- orthorhombic Co<sub>2</sub>Ga<sub>3</sub>Y (No. 63): r²SCAN E<sub>form</sub> -0.41 eV per atom
- tetragonal Cu<sub>6</sub>PtZn (No. 123): r²SCAN E<sub>form</sub> -0.12 eV per atom
- SnF3 (C2/c): r²SCAN E<sub>form</sub> -2.60 eV per atom
- NaAlSiS4 (Cmcm): r²SCAN E<sub>form</sub> -1.12 eV per atom
- orthorhombic CoGeHo (No. 62): r²SCAN E<sub>form</sub> -0.66 eV per atom
- monoclinic F<sub>8</sub>HgNa<sub>2</sub>Pd (No. 10): r²SCAN E<sub>form</sub> -2.07 eV per atom
- hexagonal As<sub>3</sub>Ti<sub>3</sub>V<sub>2</sub> (No. 193): r²SCAN E<sub>form</sub> -0.81 eV per atom
- orthorhombic CoHfSi<sub>2</sub> (No. 71): r²SCAN E<sub>form</sub> -0.66 eV per atom
- tetragonal F<sub>8</sub>Li<sub>2</sub>PuY (No. 82): r²SCAN E<sub>form</sub> -3.93 eV per atom
- tetragonal LiMnRbTe<sub>2</sub> (No. 119): r2SCAN+rVV10 E<sub>form</sub> -1.06 eV per atom
- trigonal Pt<sub>2</sub>Si<sub>2</sub>SrZn (No. 164): r²SCAN E<sub>form</sub> -0.78 eV per atom
- trigonal Cs<sub>3</sub>LuO<sub>6</sub>Sb<sub>2</sub> (No. 164): r²SCAN E<sub>form</sub> -2.11 eV per atom
- monoclinic AlCaO<sub>6</sub>ScSi (No. 5): r²SCAN E<sub>form</sub> -3.44 eV per atom
- rhombohedral InMg<sub>2</sub>Pd<sub>2</sub> (No. 166): r²SCAN E<sub>form</sub> -0.59 eV per atom
- orthorhombic Cu<sub>3</sub>Y<sub>2</sub>Zn (No. 69): r²SCAN E<sub>form</sub> -0.27 eV per atom
- tetragonal NiSc<sub>4</sub>Zr (No. 123): r²SCAN E<sub>form</sub> -0.11 eV per atom